Simulation summary

compound	case	theory	remark	result
hydroxylated monoclinic HfO2(-111), with 2.3 terminal OH and 2.3 bridging OH per nm²	reaction O-MoO2Cl* + H2O → O-MoO2(OH)* + HCl (co-reactant's ligand exchange; following O-H* + MoO2Cl2 → O-MoO2Cl* + HCl; the grafted Mo is bonded to two O of the surface), 1.31 nm² cell	transition-state theory on rev-vdW-DF2//r2SCAN+rVV10	r2SCAN+rVV10 missed its lab check on barriers; a higher saddle may lie on the way; the barrier may be largely the molecule's release from another site	log10 of the gas-surface reaction rate in s⁻¹ per free site at a reactant gas pressure of 1 Torr and 300 °C -0.9; log10 of the gas-surface reaction rate in s⁻¹ per free site at a reactant gas pressure of 1 Torr and 400 °C -0.4; log k (base 10, s⁻¹) referenced to the adsorbed state, T = 100 °C -7.7; log k (base 10, s⁻¹) referenced to the adsorbed state, T = 200 °C -3.3; log k (base 10, s⁻¹) referenced to the adsorbed state, T = 300 °C -0.4; log k (base 10, s⁻¹) referenced to the adsorbed state, T = 400 °C 1.7
otherwise hydrogen-terminated Si(001) 2x1 surface	reaction Ge2H6(g) → GeH3* + GeH3* (dissociative adsorption; GeH3 goes to the Si atom and GeH3 to the As atom) at the two atoms of one dimer (bare Si and bare As), surface cell area 2.36 nm²	transition-state theory on HSE06-D3(BJ)//r2SCAN+rVV10 with a ωB97M-V cluster correction	r2SCAN+rVV10 missed its lab check on barriers	log10 of the gas-surface reaction rate in s⁻¹ per free site at a reactant gas pressure of 1 Torr and 400 °C 0.1; log10 of the gas-surface reaction rate in s⁻¹ per free site at a reactant gas pressure of 1 Torr and 600 °C 0.7; log10 of the gas-surface reaction rate in s⁻¹ per free site at a reactant gas pressure of 1 Torr and 800 °C 1.0; log10 of the gas-surface reaction rate in s⁻¹ per free site at a reactant gas pressure of 1 Torr and 1000 °C 1.3; log k (base 10, s⁻¹) referenced to the adsorbed state, T = 400 °C 7.1; log k (base 10, s⁻¹) referenced to the adsorbed state, T = 600 °C 8.3
α-cristobalite SiO2(101) with 4.9 Q3 silanols (single Si-OH) per nm²	reaction O-Ta(NMe2)4* + H2O → O-Ta(NMe2)3(OH)* + HNMe2 (co-reactant's ligand exchange; following O-H* + Ta(NMe2)5 → O-Ta(NMe2)4* + HNMe2; the grafted Ta is bonded to one O of the surface), surface cell area 1.63 nm²	transition-state theory on ωB97M-V//r2SCAN+rVV10	r2SCAN+rVV10 missed its lab check on barriers	log10 of the gas-surface reaction rate in s⁻¹ per free site at a reactant gas pressure of 1 Torr and 200 °C 5.1; log10 of the gas-surface reaction rate in s⁻¹ per free site at a reactant gas pressure of 1 Torr and 300 °C 4.5; log10 of the gas-surface reaction rate in s⁻¹ per free site at a reactant gas pressure of 1 Torr and 400 °C 4.1; log k (base 10, s⁻¹) referenced to the adsorbed state, T = 100 °C 9.0; log k (base 10, s⁻¹) referenced to the adsorbed state, T = 200 °C 9.7; log k (base 10, s⁻¹) referenced to the adsorbed state, T = 300 °C 10.1
H-terminated Si(110)	reaction SnCl2(g) + H* → SnHCl2* (insertion in a surface bond) at a surface Si atom, 1.25 nm² surface cell	transition-state theory on HSE06-D3(BJ)//r2SCAN+rVV10 with a CCSD(T) cluster correction	not checked against measurements	log10 of the pseudo-first-order rate constant (s⁻¹) for reaction of a free site with the gas at 1 Torr and 400 °C -7.5; log10 of the pseudo-first-order rate constant (s⁻¹) for reaction of a free site with the gas at 1 Torr and 600 °C -5.4; log10 of the pseudo-first-order rate constant (s⁻¹) for reaction of a free site with the gas at 1 Torr and 800 °C -4.0; log10 of the pseudo-first-order rate constant (s⁻¹) for reaction of a free site with the gas at 1 Torr and 1000 °C -3.1; decadic logarithm of the unimolecular rate constant (s⁻¹) for reaction of the adsorbed complex at 400 °C -0.4; decadic logarithm of the unimolecular rate constant (s⁻¹) for reaction of the adsorbed complex at 600 °C 2.6
(2×1) Ge(100) with one bromine atom chemisorbed on each atom of the surface dimers	etch step (*Ge)2(*GeBr)GeBr + HBr(g) → (*Ge)2GeBr2 + *GeHBr (HBr breaking the Ge-Ge dimer bond), 1.28 nm² supercell	transition-state theory on HSE06-D3(BJ)//r2SCAN+rVV10	r2SCAN+rVV10 missed its lab check on barriers	log₁₀[r(1 Torr, 25 °C)/s⁻¹] for reaction from the gas phase (r per free site) -24.3; log₁₀[r(1 Torr, 250 °C)/s⁻¹] for reaction from the gas phase (r per free site) -12.7; log₁₀[r(1 Torr, 600 °C)/s⁻¹] for reaction from the gas phase (r per free site) -6.3; decadic logarithm of the barrier-crossing rate constant in s⁻¹ from the adsorbed state at 25 °C -19.2; decadic logarithm of the barrier-crossing rate constant in s⁻¹ from the adsorbed state at 250 °C -6.2
clean Si(001)-(2×1) with the top three layers replaced by Ge	reaction Si2H6(g) → SiH3* + SiH3* (dissociative adsorption; the two halves go to the two atoms of one dimer) at whichever two nearby dimer atoms give the lowest path (bare Ge and bare Ge), surface cell area 2.36 nm²	transition-state theory on r2SCAN+rVV10	this method missed its lab check on barriers	log10 of the gas-surface reaction rate in s⁻¹ per free site at a reactant gas pressure of 1 Torr and 400 °C -1.8; log10 of the gas-surface reaction rate in s⁻¹ per free site at a reactant gas pressure of 1 Torr and 600 °C -0.9; log10 of the gas-surface reaction rate in s⁻¹ per free site at a reactant gas pressure of 1 Torr and 800 °C -0.3; log10 of the gas-surface reaction rate in s⁻¹ per free site at a reactant gas pressure of 1 Torr and 1000 °C 0.1; log k (base 10, s⁻¹) referenced to the adsorbed state, T = 400 °C 4.9; log k (base 10, s⁻¹) referenced to the adsorbed state, T = 600 °C 6.6
Si2N2O (amorphous, surface groups per nm²: 1.7 NH2, 3.4 OH, 3.4 NH)	etch step (*NH)(*O)SiF2 + HCl(g) → (*O)SiClF2···*NH2 (HCl adding across the Si-N back bond; once the site has reacted with 1 HF), Si–F = 1.58/1.60 Å, Si–O = 1.62 Å and Si–N = 1.68 Å at the reacting Si before the step, 1.18 nm² supercell	transition-state theory on HSE06-D3(BJ)//r2SCAN+rVV10	r2SCAN+rVV10 missed its lab check on barriers; a higher saddle may lie on the way; a lower path may exist; its edge-sharing tetrahedra may be unusually reactive; one patch of a glass that a learned potential made; one site of one small amorphous model; other bonds change too; the saddle covers only a later part of the step; the surface is metastable, as it has a lower form	log₁₀[r(1 Torr, 25 °C)/s⁻¹] for reaction from the gas phase (r per free site) 2.1; log₁₀[r(1 Torr, 250 °C)/s⁻¹] for reaction from the gas phase (r per free site) 2.0; log₁₀[r(1 Torr, 600 °C)/s⁻¹] for reaction from the gas phase (r per free site) 2.0; lg(k/s⁻¹) for surmounting the energy barrier from the path's initial geometry at 25 °C 0.6; lg(k/s⁻¹) for surmounting the energy barrier from the path's initial geometry at 250 °C 5.6; lg(k/s⁻¹) for surmounting the energy barrier from the path's initial geometry at 600 °C 8.2
2×1-reconstructed clean Ge(001)	reaction SiH4(g) → SiH3* + H* (dissociative adsorption; SiH3 goes to the Sn atom and H to the Ge atom) at neighbouring atoms of two dimers in one row (bare Ge and bare Sn), surface cell area 2.56 nm²	transition-state theory on HSE06-D3(BJ)//r2SCAN+rVV10	r2SCAN+rVV10 missed its lab check on barriers	log10 of the gas-surface reaction rate in s⁻¹ per free site at a reactant gas pressure of 1 Torr and 300 °C -0.7; log10 of the gas-surface reaction rate in s⁻¹ per free site at a reactant gas pressure of 1 Torr and 400 °C -0.2; log10 of the gas-surface reaction rate in s⁻¹ per free site at a reactant gas pressure of 1 Torr and 500 °C 0.3; log k (base 10, s⁻¹) referenced to the adsorbed state, T = 300 °C 4.8; log k (base 10, s⁻¹) referenced to the adsorbed state, T = 400 °C 5.9; log k (base 10, s⁻¹) referenced to the adsorbed state, T = 500 °C 6.6
pristine α-MoO3(010)	ligand transfer O* + CF4 → O-CF3* + F*, which hands F to a top Mo atom (originally bonded to 6 O), surface unit cell of 1.29 nm²	transition-state theory on r2SCAN+rVV10	not checked against measurements; the slab may be too thin	log10 of the rate of passing over the activation barrier in s⁻¹ per available site, gas reactant at 1 Torr, 150 °C -32.4; log10 of the rate of passing over the activation barrier in s⁻¹ per available site, gas reactant at 1 Torr, 250 °C -25.8; log10 of the rate of passing over the activation barrier in s⁻¹ per available site, gas reactant at 1 Torr, 350 °C -21.3; common logarithm of the elementary-step rate constant in s⁻¹ at 150 °C, referenced to the adsorbed state -24.5; common logarithm of the elementary-step rate constant in s⁻¹ at 250 °C, referenced to the adsorbed state -17.6; common logarithm of the elementary-step rate constant in s⁻¹ at 350 °C, referenced to the adsorbed state -12.8
clean InP(110) surface	reaction H2O(g) → OH* + H* (dissociative adsorption; OH goes to the In atom and H to the P atom) at two top atoms that surface each other across a trough (bare In and bare P), 1.47 nm² surface cell	transition-state theory on rev-vdW-DF2//r2SCAN+rVV10	r2SCAN+rVV10 missed its lab check on barriers	log10 of the pseudo-first-order rate constant (s⁻¹) for reaction of a free site with the gas at 1 Torr and 400 °C 3.4; log10 of the pseudo-first-order rate constant (s⁻¹) for reaction of a free site with the gas at 1 Torr and 550 °C 3.3; log10 of the pseudo-first-order rate constant (s⁻¹) for reaction of a free site with the gas at 1 Torr and 700 °C 3.3; decadic logarithm of the unimolecular rate constant (s⁻¹) for reaction of the adsorbed complex at 400 °C 7.9; decadic logarithm of the unimolecular rate constant (s⁻¹) for reaction of the adsorbed complex at 550 °C 8.8; decadic logarithm of the unimolecular rate constant (s⁻¹) for reaction of the adsorbed complex at 700 °C 9.5
AlN(10-10) with NH2 on every surface Al and H on every surface N, one per atom	reaction N-AlMe2* + NH3 → N-AlMe(NH2)* + CH4 (co-reactant's ligand exchange; following N-H* + AlMe3 → N-AlMe2* + CH4; the grafted Al is bonded to one N and one NH2 of the surface), surface cell area 0.93 nm²	transition-state theory on ωB97M-V//r2SCAN+rVV10	r2SCAN+rVV10 missed its lab check on barriers; a higher saddle may lie on the way	log10 of the gas-surface reaction rate in s⁻¹ per free site at a reactant gas pressure of 1 Torr and 100 °C -15.7; log10 of the gas-surface reaction rate in s⁻¹ per free site at a reactant gas pressure of 1 Torr and 200 °C -11.7; log10 of the gas-surface reaction rate in s⁻¹ per free site at a reactant gas pressure of 1 Torr and 300 °C -9.1; log10 of the gas-surface reaction rate in s⁻¹ per free site at a reactant gas pressure of 1 Torr and 400 °C -7.3; log k (base 10, s⁻¹) referenced to the adsorbed state, T = 100 °C -10.1; log k (base 10, s⁻¹) referenced to the adsorbed state, T = 200 °C -5.3
H-precovered 4H-SiC(000-1) surface with bilayer steps, bare only where the reaction needs open sites	reaction CH3Cl(g) → CH3* + Cl* (dissociative adsorption; CH3 goes to the C atom and Cl to the Si atom) at an atom of a step's edge and a top atom bonded to it (bare Si and bare C), surface cell area 2.62 nm²	transition-state theory on HSE06-D3(BJ)//r2SCAN+rVV10	r2SCAN+rVV10 missed its lab check on barriers	log10 of the gas-surface reaction rate in s⁻¹ per free site at a reactant gas pressure of 1 Torr and 1100 °C 2.0; log10 of the gas-surface reaction rate in s⁻¹ per free site at a reactant gas pressure of 1 Torr and 1350 °C 2.4; log10 of the gas-surface reaction rate in s⁻¹ per free site at a reactant gas pressure of 1 Torr and 1600 °C 2.7; log k (base 10, s⁻¹) referenced to the adsorbed state, T = 1100 °C 10.1; log k (base 10, s⁻¹) referenced to the adsorbed state, T = 1350 °C 10.7; log k (base 10, s⁻¹) referenced to the adsorbed state, T = 1600 °C 11.1